Calculations on Zr2RuAl3 in R-3m, no. 166 with PET-OMAD-S (machine-learned potential) yield a bulk modulus B0 of 129 GPa.